DFT results

Task: estimate the r2SCAN+rVV10 result for an orthorhombic (Pca2_1) Hf0.5Zr0.5O2(001) ferroelectric capacitor with Cu(111) electrodes at zero bias (8 cation planes thick, ordered alloy, fcc Cu strained to fit the film, abrupt single-domain model, polarization counted from cubic fluorite, polarized from bottom to top, with one O moved from the film's outermost layer into the electrode at the top interface, one per 79 Å², neutral cell, planes counted from the interface that the polarization points away from) (remark: not checked against measurements).
Answer: shift of the local bands in cation layer 7 caused by the defect, measured from the Fermi energy -0.19 eV and shift of the local bands in cation layer 8 caused by the defect, measured from the Fermi energy -0.11 eV

Q: What does r2SCAN+rVV10 give for a parallel-plate capacitor of wurtzite-type Al0.67Sc0.33N(0001) with both Mo(110) plates grounded (8 cation planes thick, ordered alloy with zigzag chains of the rarer cation, bcc Mo strained to fit the film, abrupt single-domain model, polarized from bottom to top, with one N vacancy in the layer of cation plane 6 from the bottom, one per 83 Å², neutral cell, planes counted from the interface that the polarization points away from) (remark: not checked against measurements)?
A: The shift of the local bands in cation layer 7 caused by the defect, measured from the Fermi energy is -0.23 eV and the shift of the local bands in cation layer 8 caused by the defect, measured from the Fermi energy is -0.08 eV.

Task: estimate the r2SCAN+rVV10 result for an orthorhombic (Pca2_1) Hf0.5Zr0.5O2(001) ferroelectric capacitor with Mo(110) electrodes at zero bias (8-cation-layer film, cation-ordered, strained bcc Mo electrodes matching the film, abrupt single domain, cubic fluorite taken as zero polarization, P pointing from bottom interface to top, one O added between cation planes 6 and 7 from the bottom, 1 per 79 Å², charge-neutral cell, counting starts at the interface P points away from) (remark: not checked against measurements).
Answer: shift of the local bands in cation layer 7 caused by the defect, measured from the Fermi energy 0.29 eV and shift of the local bands in cation layer 8 caused by the defect, measured from the Fermi energy -0.05 eV